Ge (Fd-3m) (under a constant hydrostatic pressure of 8 GPa, in tension along [111], other stresses relaxed, stress and strain counted from the hydrostatic state) was studied in DFT (PBEsol), where its true stress σ at a tensile strain of 15% equals 18.4 GPa, its true stress σ at a tensile strain of 17.5% equals 19.0 GPa, its true stress σ at a tensile strain of 18.7% equals 19.0 GPa, its true stress σ at a tensile strain of 20% equals 19.0 GPa, its true stress σ at a tensile strain of 21.2% equals 18.5 GPa and its true stress σ at a tensile strain of 22.5% equals 17.7 GPa. Within DFT (PBEsol), Mo (molybdenum) (Im-3m) ([111] tensile test under a steady hydrostatic tensile preload of 2 GPa, otherwise free to deform, stress and strain zeroed after preloading) is found to have a true stress σ at a tensile strain of 15% of 25.2 GPa, a true stress σ at a tensile strain of 17.5% of 27.7 GPa and a true stress σ at a tensile strain of 20% of 29.8 GPa.